{"compound": "ThTlTe2Br", "space_group": "P21/m", "method": "PET-OMat-S (machine-learned potential)", "Voigt–Reuss–Hill shear modulus [GPa]": 7.16, "VRH-averaged elastic modulus E [GPa]": 18.59, "ν_VRH": 0.297, "longitudinal sound speed in the polycrystalline material [km s⁻¹]": 1.999, "shear sound speed (polycrystalline) [km s⁻¹]": 1.074, "Debye temperature from elastic constants [K]": 103.3}
{"compound": "ordered Ge0.7Si0.3", "space_group": "I-4m2", "system": "neutral V_Si center (site 1 of 2), supercell of 50 atoms", "method": "r2SCAN", "remark": "doubtful", "total magnetic moment per cell [μB]": 0.250, "largest single-site spin moment (m_max) [μB]": 0.021}